Calculated properties

r2SCAN on r2SCAN+rVV10 geometries gives reacted HNCO (turned into CH2NO2 (with OH from the slab, on Si)) on (101) surface of α-cristobalite SiO2 with a single-silanol density of 4.9 nm⁻² (surface coverage 0.61 nm⁻²) (remark: other products may be lower) an adsorbate-induced VL shift vs. the surface before adsorption of -0.10 eV.